Calculated properties

We ran r2SCAN+rVV10 on LiSn3I8 (R-3m) and found that its states at the Fermi level per eV per atom of its element (Sn 5s) is 0.75, its states at the Fermi level per eV per atom of its element (Sn 5p) is 0.034 and its states at the Fermi level per eV per atom of its element (I 5p) is 0.81.
When KAg2MoCl8 (P-1) is calculated with r2SCAN+U+rVV10, the states at the Fermi level per eV per atom of its element (Ag 4d) is 0.23, the states at the Fermi level per eV per atom of its element (Mo 4d) is 0.038 and the states at the Fermi level per eV per atom of its element (Cl 3p) is 0.094.